First-principles data

Calculations on pyrrole adsorbed on fluorinated monoclinic HfO2(-111), with 18.3 F per nm² (coverage 0.76 per nm², intact) with r2SCAN+rVV10 (remark: not checked against measurements; the surface is metastable, as it has a lower form; a bond of the surface opens) yield an energy of adsorption, negative when adsorption is favorable of -0.81 eV.
With ωB97M-V//r2SCAN+rVV10, we obtain for SiH4 adsorbed on InP(100)-(2×2), ending in P dimers with one H each (coverage 0.72 per nm², intact) (remark: not checked against measurements) an energy of adsorption, negative when adsorption is favorable of -0.37 eV.
Calculations on SeEt2 adsorbed on hydroxylated α-Al2O3(0001), with 15.3 bridging OH per nm² (coverage 0.73 per nm², intact) with ωB97M-V//r2SCAN+rVV10 (remark: not checked against measurements) yield an energy of adsorption, negative when adsorption is favorable of -0.73 eV.
With ωB97M-V//r2SCAN+rVV10, we obtain for trimethylchlorosilane adsorbed on clean GaN(10-10) (coverage 1.01 per nm², intact) (remark: not checked against measurements; at best metastable, as a reacted form is lower in r2SCAN+rVV10) an energy of adsorption, negative when adsorption is favorable of -0.96 eV.
With ωB97M-V//r2SCAN+rVV10, we obtain for NF3 adsorbed on bare AlN(10-10) (coverage 1.08 per nm², intact) (remark: not checked against measurements; at best metastable, as a reacted form is lower in r2SCAN+rVV10) an energy of adsorption, negative when adsorption is favorable of -0.53 eV.
Calculations on C2H2 on C/Rh(111) at an C precoverage of 4.0 atoms/nm² (1.01 nm² cell) with r2SCAN+rVV10//rev-vdW-DF2 (remark: the same calculation in rev-vdW-DF2 missed its lab check on clean surfaces; the slab's lower magnetic state isn't used) yield an E_ad (negative = bound) of -2.80 eV and an adsorption energy penalty vs. the clean surface (positive = weaker binding) of 0.35 eV.
With r2SCAN+rVV10, we obtain for NH3 adsorbed at the bare (001) face of monoclinic WO3 (coverage 0.92 per nm², intact) an energy of adsorption, negative when adsorption is favorable of -1.58 eV.
Calculations on the CH3CHCH2/Mo(111) adsorption system with optB88-vdW//rev-vdW-DF2 (remark: the same calculation in rev-vdW-DF2 missed its lab check) yield an E_ad (negative = bound) of -1.46 eV and a ΔE_f [CH4(g)/H2(g) reference] of 1.34 eV.
Calculations on Zr(OiPr)4 adsorbed on α-cristobalite SiO2(101) with 4.9 single silanols per nm² (coverage 0.61 per nm², intact) with HSE06-D3//r2SCAN+rVV10 (remark: the same calculation in r2SCAN+rVV10 missed its lab check; counts from the monomer, though the vapour can be largely dimers; at best metastable, as a reacted form is lower in r2SCAN+rVV10) yield an energy of adsorption, negative when adsorption is favorable of -1.62 eV.
Calculations on MoO2Cl2 adsorbed on H-terminated 4H-SiC(0001), with one H on each top Si atom (coverage 1.02 per nm², intact) with ωB97M-V//r2SCAN+rVV10 (remark: not checked against measurements) yield an energy of adsorption, negative when adsorption is favorable of -0.36 eV.
With RPBE-D3//r2SCAN+rVV10, we obtain for atomic O adsorbed on hydroxylated hexagonal La2O3(0001), with 10.0 OH per nm² (coverage 0.83 per nm²) (remark: not checked against measurements; one of several forms of this termination; the surface is metastable, as it has a lower form; a bond of the surface opens) an energy of adsorption, negative when adsorption is favorable of -1.45 eV and an adsorption energy relative to ½ O2 of 1.44 eV.
Calculations on Hf(OiPr)4 adsorbed on bare Cu2O(111) (coverage 0.81 per nm², intact) with RPBE-D3//r2SCAN+rVV10 (remark: not checked against measurements; counts from the monomer, though the vapour can be largely dimers) yield an energy of adsorption, negative when adsorption is favorable of -3.76 eV.
Calculations on GaEt3 adsorbed on Si0.5Ge0.5(100)-(2×1), with one H on each dimer atom (coverage 0.82 per nm², intact) with HSE06-D3//r2SCAN+rVV10 (remark: not checked against measurements; one random arrangement of the alloy) yield an energy of adsorption, negative when adsorption is favorable of -0.80 eV.
With rev-vdW-DF2, we obtain for the Al(CH3)2F adsorbate on the Al/Rh-terminated RhAl(110) facet (remark: this method missed its lab check) an E_ad (negative = bound) of -1.71 eV and a formation energy referenced to solid Al and gas-phase CH4, HF and H2 of -1.81 eV.
Calculations on HF adsorbed on GaAs(100)-(2×2), ending in As-S pairs (coverage 0.78 per nm², intact) with r2SCAN+rVV10 (remark: not checked against measurements) yield an energy of adsorption, negative when adsorption is favorable of -0.39 eV.
Calculations on CO on the unpassivated (111) face of bixbyite-phase Y2O3 (coverage 0.52 per nm², intact) with HSE06-D3//r2SCAN+rVV10 yield an energy of adsorption, negative when adsorption is favorable of -0.46 eV.
With r2SCAN+rVV10, we obtain for MoF6 adsorbed on a bare NiSi(010) slab, Pnma convention with the shortest lattice constant along b (coverage 0.89 per nm², intact) (remark: not checked against measurements; partly dissociated, with a bond stretched by over 18%; the thin slab distorts; the surface is metastable, as it has a lower form; at best metastable, as a reacted form is lower in r2SCAN+rVV10) an energy of adsorption, negative when adsorption is favorable of -3.55 eV.
Calculations on ZrCp(NMe2)3 adsorbed on a free sheet of graphene (coverage 0.77 per nm², intact) with r2SCAN+rVV10 (remark: not checked against measurements) yield an energy of adsorption, negative when adsorption is favorable of -0.71 eV.
With HSE06-D3//r2SCAN+rVV10, we obtain for 3-hexyne adsorbed on β-Si3N4(0001) with 6.0 NH2 and 6.0 NH per nm² (coverage 0.67 per nm², intact) (remark: not checked against measurements) an energy of adsorption, negative when adsorption is favorable of -0.57 eV.
With rev-vdW-DF2, we obtain for MoBr4 adsorbed on tetragonal MoSi2(110) with mixed Mo/Si termination (remark: this method missed its lab check) an E_ad (negative = bound) of -5.46 eV and a formation energy E_f with respect to solid molybdenum and gaseous HBr and H2 of -6.28 eV.
With r2SCAN+rVV10//rev-vdW-DF2, we obtain for RuF4 adsorption on Ru/Si-terminated CsCl-type RuSi(110) (remark: the same calculation in rev-vdW-DF2 missed its lab check) an E_ad (negative = bound) of -3.48 eV and a formation energy E_f with respect to solid ruthenium and gaseous HF and H2 of 0.09 eV.
Calculations on the cyclo-C(CHCH3)CHCHCHCH adsorption structure on Ru(0001) with RPBE//rev-vdW-DF2 (remark: the same calculation in rev-vdW-DF2 missed its lab check) yield an E_ad (negative = bound) of -1.74 eV and a ΔE_f [CH4(g)/H2(g) reference] of 7.29 eV.
Calculations on AlCl3 on fluorinated anatase-phase TiO2(101) with terminal and bridging F densities of 5.2 and 5.2 nm⁻² (coverage 0.86 per nm², intact) with ωB97M-V//r2SCAN+rVV10 (remark: not checked against measurements; counts from the monomer, though the vapour can be largely dimers) yield an energy of adsorption, negative when adsorption is favorable of -0.97 eV.
With HSE06-D3//r2SCAN+rVV10, we obtain for CoCp2 adsorbed on Si(100)-(2×1), with one Cl on each dimer atom (coverage 0.85 per nm², intact) (remark: not checked against measurements; the program warned about an electronic state; the gap nearly closes, so it's sensitive to the cell and method) an energy of adsorption, negative when adsorption is favorable of -0.60 eV.